Computed values

MoSiC2 [P63mc] by PET-OMat-S (machine-learned potential) => elastic stiffness coefficient c44 56.24 GPa, Poisson's ratio (Hill) 0.334, polycrystalline longitudinal sound velocity 7.505 km/s, v_t (polycrystal) 3.744 km/s, θ_D from elastic constants 552.2 K
Nb5TaN6 [No. 187], at 10 GPa by PBE => (V − V_0)/V_0 -2.891 %